Simulation summary

the product-side complex on the gas-phase ligand-exchange pathway from Ti(CH3)2F2 + Al(CH3)3 to Ti(CH3)3F + Al(CH3)2F (S = 0) was studied in r2SCAN-D4//ωB97X-D3(BJ) (remark: not checked against measurements), where its relative enthalpy ΔH at 298 K (isolated reactants taken as zero) equals -94.8 kJ/mol.
the product-side complex on the gas-phase ligand-exchange pathway from MoO2(C2H5)Cl + Zn(C2H5)2 to MoO2(C2H5)2 + Zn(C2H5)Cl (S = 0) was studied in PBE0-D3(BJ)//ωB97X-D3(BJ) (ωB97X-V for some structures) (remark: not checked against measurements), where its relative enthalpy ΔH at 298 K (isolated reactants taken as zero) equals -103.0 kJ/mol.
Within r2SCAN-D4//ωB97X-D3(BJ), the product-side complex on the gas-phase ligand-exchange pathway from GaF3 + SiH(CH3)3 to GaHF2 + SiF(CH3)3 (S = 0) (remark: not checked against measurements) is found to have a relative enthalpy ΔH at 298 K (isolated reactants taken as zero) of -173.8 kJ/mol.
the reactant complex of the gas-phase reaction Hf(CH3O)3Cp + SiH(OSiH3)3 → Hf(Si(OSiH3)3)(CH3O)3 + CpH (singlet; second reactant: a molecular model of a hydride; surface modeled: silica) was studied in ωB97M-V//ωB97X-D3(BJ) (remark: not checked against measurements), where its relative enthalpy ΔH at 298 K (isolated reactants taken as zero) equals -59.1 kJ/mol.
an intermediate of the gas-phase ligand exchange MoO2I2 + Al(N(CH3)2)3 → MoO2(N(CH3)2)I + Al(N(CH3)2)2I (total spin 0, having both the existing and the new bonds) was studied in ωB97M-V//ωB97X-D3(BJ) (remark: not checked against measurements), where its relative enthalpy ΔH at 298 K (isolated reactants taken as zero) equals -117.8 kJ/mol.
Within r2SCAN-D4//ωB97X-D3(BJ), the reactant complex of the gas-phase abstraction MoHCp(CO)3 + O → MoCp(CO)3 + OH (triplet spin state) (remark: not checked against measurements) is found to have a relative enthalpy ΔH at 298 K (isolated reactants taken as zero) of -161.7 kJ/mol.
the precursor complex for gas-phase protolysis, MoO2F2 + HN(CH3)2 → MoO2(N(CH3)2)F + HF (S = 0) was studied in ωB97M-V//ωB97X-D3(BJ) (remark: not checked against measurements), where its relative enthalpy ΔH at 298 K (isolated reactants taken as zero) equals -110.3 kJ/mol.
the product complex of the gas-phase abstraction MoH2(EtCp)2 + OH → MoH2(cyclo[C(CHCH3)CHCHCHCH])(EtCp) + H2O (doublet) was studied in r2SCAN-D4//ωB97X-D3(BJ) (remark: not checked against measurements), where its relative enthalpy ΔH at 298 K (isolated reactants taken as zero) equals -155.2 kJ/mol.
the pre-reactive complex for the protonolysis reaction Nb(NH2)3Cl2 + NH3 → Nb(NH2)4Cl + HCl in the gas phase (S = 0) was studied in r2SCAN-D4//ωB97X-D3(BJ) (remark: not checked against measurements), where its relative enthalpy ΔH at 298 K (isolated reactants taken as zero) equals -79.1 kJ/mol.
the reactant complex of the gas-phase oxidative addition Cu(acac) + N2H4 → Cu(acac)(NH2)2 (singlet; acac: acetylacetonate) was studied in PW6B95-D3(BJ)//ωB97X-D3(BJ) (remark: not checked against measurements), where its relative enthalpy ΔH at 298 K (isolated reactants taken as zero) equals -115.4 kJ/mol.
Within PW6B95-D3(BJ)//ωB97X-D3(BJ), the complex of the products In(N(CH3)2)Cl2 and Al(N(CH3)2)2Cl formed in the gas-phase ligand exchange of InCl3 with Al(N(CH3)2)3 (S = 0) (remark: not checked against measurements) is found to have a relative enthalpy ΔH at 298 K (isolated reactants taken as zero) of -236.4 kJ/mol.
Within PW6B95-D3(BJ)//ωB97X-D3(BJ), the pre-reaction complex of the gas-phase ligand exchange Ta(CH3)2F3 + Al(CH3)3 → Ta(CH3)3F2 + Al(CH3)2F (S = 0) (remark: not checked against measurements) is found to have a relative enthalpy ΔH at 298 K (isolated reactants taken as zero) of -53.6 kJ/mol.
Within ωB97M-V//ωB97X-D3(BJ), the product complex of the gas-phase abstraction Ni(tmeda)Cl2 + OH → Ni(CH3N(CH2)CH2CH2N(CH3)CH3)Cl2 + H2O (doublet; tmeda: tetramethylethylenediamine) (remark: not checked against measurements; spin-contaminated) is found to have a relative enthalpy ΔH at 298 K (isolated reactants taken as zero) of -173.5 kJ/mol.
Within PBE0-D3(BJ)//ωB97X-D3(BJ), the pre-reaction complex of the gas-phase ligand exchange CoCl2 + SiH2Cl2 → CoHCl + SiHCl3 (spin-3/2 state) (remark: not checked against measurements) is found to have a relative enthalpy ΔH at 298 K (isolated reactants taken as zero) of -40.7 kJ/mol.
Within PBE0-D3(BJ)//ωB97X-D3(BJ), the pre-reaction complex of the gas-phase ligand exchange MoO2(C2H5)Br + Zn(C2H5)2 → MoO2(C2H5)2 + Zn(C2H5)Br (S = 0) (remark: not checked against measurements) is found to have a relative enthalpy ΔH at 298 K (isolated reactants taken as zero) of -23.7 kJ/mol.
the pre-reactive complex for the protonolysis reaction SiBr2(NH2)2 + NH3 → SiBr(NH2)3 + HBr in the gas phase (S = 0) was studied in r2SCAN-D4//ωB97X-D3(BJ) (remark: not checked against measurements), where its relative enthalpy ΔH at 298 K (isolated reactants taken as zero) equals -23.4 kJ/mol.
Within PBE0-D3(BJ)//ωB97X-D3(BJ), the reactant complex of the gas-phase oxidative addition Ru(chd)(CO)2 + HBr → RuH(chd)Br(CO)2 (singlet; chd: 1,3-cyclohexadiene) (remark: not checked against measurements) is found to have a relative enthalpy ΔH at 298 K (isolated reactants taken as zero) of -49.0 kJ/mol.
the pre-reaction complex of the gas-phase ligand exchange Nb(CH3O)5 + Zn(C2H5)2 → Nb(C2H5)(CH3O)4 + Zn(C2H5)(CH3O) (S = 0) was studied in ωB97M-V//ωB97X-D3(BJ) (remark: not checked against measurements), where its relative enthalpy ΔH at 298 K (isolated reactants taken as zero) equals -47.0 kJ/mol.
the product complex of the gas-phase protolysis InCp + HBr → InBr + CpH (S = 0) was studied in PW6B95-D3(BJ)//ωB97X-D3(BJ) (remark: not checked against measurements), where its relative enthalpy ΔH at 298 K (isolated reactants taken as zero) equals -73.7 kJ/mol.
Within PW6B95-D3(BJ)//ωB97X-D3(BJ), the pre-reactive complex for the protonolysis reaction Nb(OH)Cl4 + H2O → Nb(OH)2Cl3 + HCl in the gas phase (S = 0) (remark: not checked against measurements) is found to have a relative enthalpy ΔH at 298 K (isolated reactants taken as zero) of -64.9 kJ/mol.
Within ωB97M-V//ωB97X-D3(BJ) (ωB97X-V for some structures), the product complex of the gas-phase reaction Mo(N(CH3)2)4 + Si2H6 → Mo(N(CH3)2)3(SiH3) + SiH3N(CH3)2 (silylation) (S = 0) (remark: not checked against measurements) is found to have a relative enthalpy ΔH at 298 K (isolated reactants taken as zero) of -9.5 kJ/mol.
Within PBE0-D3(BJ)//ωB97X-D3(BJ), the reactant complex (RC) for the abstraction Al(CH3)2Cl(g) + Br(g) → Al(CH2)(CH3)Cl(g) + HBr(g) (doublet spin state) (remark: not checked against measurements) is found to have a relative enthalpy ΔH at 298 K (isolated reactants taken as zero) of -128.1 kJ/mol.
Within ωB97M-V//ωB97X-D3(BJ), the encounter complex of Rh(CH2CHCH2)(CO) and CH3OH en route to the oxidative-addition product RhH(CH2CHCH2)(CH3O)(CO) in the gas phase (S = 0) (remark: not checked against measurements) is found to have a relative enthalpy ΔH at 298 K (isolated reactants taken as zero) of -76.0 kJ/mol.
the product complex of the gas-phase ligand exchange SiBr4 + Al(C2H5)3 → SiBr3CH2CH3 + Al(C2H5)2Br (singlet) was studied in ωB97M-V//ωB97X-D3(BJ) (remark: not checked against measurements), where its relative enthalpy ΔH at 298 K (isolated reactants taken as zero) equals -163.3 kJ/mol.
Within r2SCAN-D4//ωB97X-D3(BJ), the product-side complex on the gas-phase ligand-exchange pathway from MoBr4 + AlI3 to MoBr3I + AlBrI2 (triplet spin state) (remark: not checked against measurements) is found to have a relative enthalpy ΔH at 298 K (isolated reactants taken as zero) of -68.3 kJ/mol.
the reactant complex of the gas-phase silylation CuI + SiHCl3 → Cu(SiCl3) + HI (singlet) was studied in r2SCAN-D4//ωB97X-D3(BJ) (remark: not checked against measurements), where its relative enthalpy ΔH at 298 K (isolated reactants taken as zero) equals -88.7 kJ/mol.
the pre-reaction complex of the gas-phase ligand exchange Mo(CH2CHCH2)4 + AlH3 → MoH(CH2CHCH2)3 + AlH2(CH2CHCH2) (S = 0) was studied in ωB97M-V//ωB97X-D3(BJ) (remark: not checked against measurements), where its relative enthalpy ΔH at 298 K (isolated reactants taken as zero) equals -37.5 kJ/mol.
the pre-reactive complex for the protonolysis reaction W(OH)Cl5 + H2O → W(OH)2Cl4 + HCl in the gas phase (S = 0) was studied in PBE0-D3(BJ)//ωB97X-D3(BJ) (remark: not checked against measurements), where its relative enthalpy ΔH at 298 K (isolated reactants taken as zero) equals -56.0 kJ/mol.
the reactant complex of the gas-phase ligand exchange MoO2(acac)2 + Al(CH3)2Cl → MoO2(acac)Cl + Al(acac)(CH3)2 (singlet; acac: acetylacetonate) was studied in ωB97M-V//ωB97X-D3(BJ) (ωB97X-V for some structures) (remark: not checked against measurements), where its relative enthalpy ΔH at 298 K (isolated reactants taken as zero) equals -128.8 kJ/mol.
the prereactive complex in the gas-phase abstraction reaction of RhH(PF3)4 with OH forming Rh(PF3)4 and H2O (doublet spin state) was studied in PBE0-D3(BJ)//ωB97X-D3(BJ) (remark: not checked against measurements), where its relative enthalpy ΔH at 298 K (isolated reactants taken as zero) equals -6.6 kJ/mol.
an intermediate formed when Rh(CH3)F5 undergoes gas-phase ligand exchange with Al(CH3)3 to yield Rh(CH3)2F4 and Al(CH3)2F (quartet, whose only reacting bonds are the old Al-C and the new Al-F, off the path) was studied in ωB97M-V//ωB97X-D3(BJ) (remark: not checked against measurements; a species has a lower, rearranged form; a species is a high-lying quartet, not what would really form), where its relative enthalpy ΔH at 298 K (isolated reactants taken as zero) equals -502.3 kJ/mol.
an intermediate formed when WO(CH3)3F undergoes gas-phase ligand exchange with Al(CH3)3 to yield WO(CH3)4 and Al(CH3)2F (total spin 0, having both the existing and the new bonds) was studied in r2SCAN-D4//ωB97X-D3(BJ) (ωB97X-V for some structures) (remark: not checked against measurements), where its relative enthalpy ΔH at 298 K (isolated reactants taken as zero) equals -80.2 kJ/mol.